## Ru (0001), bare, reaction [C4H9S]* + Ta(NMe2)5 → NMe2* + [C4H9S]Ta(NMe2)4 (Ta(NMe2)5 = pentakis(dimethylamido)tantalum) at a full inhibitor layer of butanethiol (bound by BuSH → C4H9S* + ½ H2; 5.7 per nm²), 1.57 nm² cell
rev-vdW-DF2//r²SCAN+rVV10 results
remark: not checked against measurements; a surface atom is drawn up, over an unknown barrier; an inhibitor lifts off the surface, over an unknown barrier; from a constrained structure, not a true saddle
apparent barrier (transition state vs. separated reactants): 8.10 eV
E_a from the adsorbed state: 8.66 eV

## amorphous Si3N4 with 4.3 NH2 and 4.3 NH per nm², reaction N-H* + HfCp2Me2 → N-Hf(C5H5)2Me* + CH4 (HfCp2Me2 = bis(cyclopentadienyl)dimethylhafnium) at a full inhibitor layer of acetic acid (bound by AcOH + NH2* → C2H3O2* + NH3; 4.3 per nm²), 1.16 nm² cell
HSE06-D3(BJ)//r²SCAN+rVV10 results
remark: not checked against measurements; from a constrained structure, not a true saddle; its edge-sharing tetrahedra may be unusually reactive; one patch of a glass that a learned potential made; the slab has a lower form
apparent barrier (transition state vs. separated reactants): 1.10 eV
E_a from the adsorbed state: 2.00 eV
ΔE_TS = E_TS(with inhibitor) − E_TS(without inhibitor), best site on each surface: 1.16 eV

## Cu (111), bare, reaction [C5H7O2]* + AlMe2(OiPr) → Me* + [C5H7O2]AlMe(OiPr)* (AlMe2(OiPr) = isopropoxodimethylaluminium) at a full inhibitor layer of acetylacetone (enol) (bound by Hacac → C5H7O2* + ½ H2; 2.7 per nm²), 1.48 nm² cell
rev-vdW-DF2//r²SCAN+rVV10 results
remark: not checked against measurements; from a constrained structure, not a true saddle
apparent barrier (transition state vs. separated reactants): -1.06 eV
E_a from the adsorbed state: 0.06 eV

## BSG dielectric containing four boron atoms per 15 silicon atoms (represented by Si30B8O72), reaction Si-O + H2O → Si-OH + H-O of one molecule with one Si-O bond, at one 1.62 Å bond picked as typical, with the attacked Si bonded to 4 O, and the leaving O to 2 Si at an angle of 136° to the bond
rev-vdW-DF2 on r²SCAN+rVV10 geometries results
remark: barely checked against measurements; the glass is a bond-switching model; probably about 0.2 eV too low, to judge by coupled cluster on molecules; the highest of 2 saddles
transition-state energy relative to the gas-phase molecule and pristine glass: 1.38 eV
activation energy relative to the molecule's lowest-energy state next to the bond: 1.26 eV

## W (110), bare, reaction Mo(NtBu)2(NMe2)2 → Mo(NtBu)2(NMe2)* + NMe2* (Mo(NtBu)2(NMe2)2 = bis(tert-butylimido)bis(dimethylamido)molybdenum) at a full inhibitor layer of ethanol (bound by EtOH → C2H5O* + ½ H2; 6.7 per nm²), 1.48 nm² cell
r²SCAN+rVV10 results
remark: not checked against measurements; a higher saddle may lie on the way; an unconfirmed saddle; the inhibitors move aside, over an unknown barrier
apparent barrier (transition state vs. separated reactants): 3.39 eV
E_a from the adsorbed state: 4.20 eV
ΔE_TS = E_TS(with inhibitor) − E_TS(without inhibitor), best site on each surface: 8.83 eV

## α-cristobalite SiO2(101) with 4.9 single silanols per nm², reaction O-Sn(NMe2)3* + OH → O-Sn(NMe2)2(OH)* + NMe2 (ligand's substitution by a radical; following O-H* + Sn(NMe2)4 → O-Sn(NMe2)3* + HNMe2; the grafted Sn is bonded to one O of the surface), 1.63 nm² cell
ωB97M-V//r²SCAN+rVV10 results
remark: not checked against measurements; the saddle may be that of another motion
apparent activation energy (TS relative to the separated reactants): -1.70 eV
reverse activation energy from the adsorbed products: 0.13 eV

## Si27C18O45H54 supercell representing low-k OSG (SiCOH) with 2 terminal methyls per 3 Si, reaction Si-O + CH3OH → Si-OCH3 + H-O of one molecule with one Si-O bond, at one 1.63 Å bond picked for a low transition state, with the attacked Si bonded to 4 O, and the leaving O to 2 Si at an angle of 134° to the bond
r²SCAN+rVV10 results
remark: barely checked against measurements; the glass is a bond-switching model; probably about 0.2 eV too low, to judge by coupled cluster on molecules
transition-state energy relative to the gas-phase molecule and pristine glass: 0.82 eV
activation energy relative to the molecule's lowest-energy state next to the bond: 1.35 eV

## OH-terminated amorphous Al2O3 (7.2 OH nm⁻²), reaction Mo(CO)6 → Mo(CO)5* + CO at a full inhibitor layer of CF3COOH (bound by CF3COOH + OH* → C2O2F3* + H2O; 3.6 per nm²), less one molecule per cell,, 1.11 nm² cell
HSE06-D3(BJ)//r²SCAN+rVV10 results
remark: not checked against measurements; one patch of a glass that a learned potential made; the slab has a lower form
apparent barrier (transition state vs. separated reactants): 0.71 eV
E_a from the adsorbed state: 1.66 eV
energy change of reaction from isolated reactants to adsorbed products: 0.41 eV
reaction energy between isolated reactants and isolated products: 0.55 eV